Calculated properties

- monoclinic HfO2 in P21/c, No. 14, La_Hf–C_O, charge +2, spin 1/2, on the O site with 3 Hf at a mean 2.08 Å, about C1 symmetry, nucleus: O with 3 Hf at 2.05 to 2.21 Å and 1 La at 2.44 Å, 2.94 Å from the atom with the most spin: HSE06 hybrid DFT a_iso(¹⁷O) -8.22 MHz, anisotropic ¹⁷O hyperfine coupling constant b (A∥ = a + 2b) -3.22 MHz, oxygen-17 quadrupole coupling constant (QCC) 0.59 MHz, EFG asymmetry parameter η 0.24, Voronoi atomic spin population ρ 0.028 electrons, PAW-sphere s spin population of the atom 0.001 electrons
- α-Al2O3 in R-3c, No. 167, V_O–Ga_Al, charge +1, spin 1/2, about C1 symmetry, nucleus: O with 3 Al at 1.84 to 1.97 Å and 1 Ga at 1.90 Å, 1.9 Å from the atom with the most spin: PBEsol on HSE06 geometries (remark: this charge is never the stable one) a_iso(¹⁷O) -17.9 MHz, anisotropic ¹⁷O hyperfine coupling constant b (A∥ = a + 2b) -5.66 MHz, oxygen-17 quadrupole coupling constant (QCC) 2.83 MHz, Voronoi atomic spin population ρ 0.035 electrons